Task: estimate the PBEsol result for antipolar o-HfO2 (Pbca) with 12.5% of cation sites occupied by La and 6.25% by W (stress-free, one quasi-random Hf26La4W2O64 cell) (remark: not checked against measurements).
Answer: total energy difference with respect to the polar Pca2_1 polymorph 0.4 meV per formula unit

Task: estimate the r²SCAN+rVV10 result for (La, Ta) co-doped monoclinic ZrO2 (P21/c) with 6.25% La and 6.25% Ta on the cation sites (stress-free, one quasi-random Zr28La2Ta2O64 cell) (remark: not checked against measurements).
Answer: total energy difference with respect to the polar Pca2_1 polymorph -16.2 meV per formula unit

Q: What does LDA give for (La, Mo) co-doped monoclinic HfO2 (P21/c) with 12.5% La and 6.25% Mo on the cation sites (stress-free, one quasi-random Hf26La4Mo2O64 cell) (remark: not checked against measurements; the monoclinic phase is strongly distorted)?
A: The total energy difference with respect to the polar Pca2_1 polymorph is -13.6 meV per formula unit.

Task: estimate the PBEsol result for tetragonal (P42/nmc) ZrO2 with Ca on 3.12% of the cation sites and Ta on 6.25% of the cation sites (stress-free, one quasi-random Zr29Ta2CaO64 cell) (remark: the same calculation in r2SCAN+rVV10 missed its lab check).
Answer: total energy difference with respect to the polar Pca2_1 polymorph 23.9 meV per formula unit